First-principles data

- TmPt$_{3}$Ga$_{2}$ (P6$_{3}$/mmc), (11$\bar{2}$0) surface: r²SCAN work function Φ 4.52 eV
- Pd$_{2}$CuIn (I4/mmm), (213) surface: r²SCAN work function Φ 4.46 eV